Simulation summary

## monoclinic HfO2, Ba-for-Hf substitution adjacent to a S-for-O substitution, charge -1, spin 1/2, on the O site with 3 Hf at a mean 2.08 Å, about C1 symmetry, nucleus: Hf with 7 O at 2.05 to 2.29 Å, 3.39 Å from the atom with the most spin
HSE06 results
remark: this charge is never the stable one
local spin population from Voronoi analysis: -0.005 electrons
d-orbital spin population in the atom's PAW sphere: -0.005 electrons